First-principles data

| Compound | Space group | Method | Density of states within about 0.4 eV of the Fermi level [states/eV per atom] | Shear modulus (Hill average) [GPa] | Young's modulus (Hill average) [GPa] | Highest zone-centre vibration of the computed cell [cm⁻¹] | Energy of mixing from Ti2MoPt and Ta2MoPt in the P4/mmm structure [meV/atom] | Poisson's ratio (Hill average) |
|---|---|---|---|---|---|---|---|---|
| tetragonal TaTi₃Mo₂Pt₂ | I4mm, tetragonal | GGA-PBEsol | 0.681 | 61.45 | 168.2 | 303.7 | -15.72 | 0.369 |